Computed values

Ni₃InGa₂ in P6/mmm, hexagonal, compare: mixture by RPBE against the same mixture → energy in RPBE above the mixture of its competing phases -7 meV per atom
Si13C14P in R3, compare: mixture by RPBE against the same mixture relaxed again → energy in RPBE above the mixture of its competing phases 44 meV per atom